Calculated properties

compound  symmetry  case  method  remark  result  experimental value
InAlSb₂  R3m  (112̄0) facet, 4.5 Å thick  HSE06@PBE  -  ionization energy 5.29 eV  -
GaSb  I-4m2  (100) surface, 16.3 Å film  r2SCAN+D3(BJ)  -  work function 4.34 eV  GaSb (F-43m): work function 4 eV (single crystal, (100) face, p-type)
Ge2SSe  Pmc21  sheet, 1 layer  rVV10  -  cleavage energy 0.50 J/m²  -
BiSbS2Te  -  sheet  GGA-PBEsol  -  lattice constant a 4.050 Å; mean distance to the nearest neighbour 2.789 Å; height between the outermost atoms 6.970 Å; mean distance from S to its 3 nearest neighbours 2.708 Å  -
yttrium disilicide  P6/mmm  -  GGA-PBE  doubtful: it includes the strain energy of another functional's geometry  formation energy -0.53 eV per atom  -
ZrTaB₂  R3̄m  -  GGA-PBE  -  density of states within about 0.2 eV of the Fermi level 0.361 states/eV per atom; mean Fermi velocity 6.827 10⁵ m/s; shear modulus (Hill average) 121.9 GPa; Young's modulus (Hill average) 304.7 GPa; elastic constant C11 353.1 GPa; elastic constant C12 110.3 GPa  -
Mg₄Ag₃Au  Im3̄m  -  WC  -  density of states within about 0.4 eV of the Fermi level 0.289 states/eV per atom  -
Si₃AsP₂  -  two-dimensional (2D) nanosheet  DFT-LDA  -  electron affinity 4.29 eV  -
PdSeS  P2₁/c  neutral S vacancy, relative to the pure elements, supercell of 24 atoms  r2SCAN+rVV10  doubtful: it includes the strain energy of another functional's geometry  formation energy 2.31 eV  -
Zn₂SeTe  P3m1  (112̄0) facet, 6.3 Å thick  HSE06@PBE  -  calculated band gap 2.84 eV  bulk ZnSe0.5Te0.5 (alloy, F-43m): band gap 2.12 eV
Fe₂PtNi  Pmmm  (110) facet, 8.6 Å thick  GGA-PBE  -  magnetic moment 1.70 μB per atom  -
CrMo₃C₂N₂  P6̄m2  (112̄0) facet, 7.1 Å thick  r2SCAN meta-GGA  doubtful: it includes the strain energy of another functional's geometry  surface energy 2.92 J/m²  -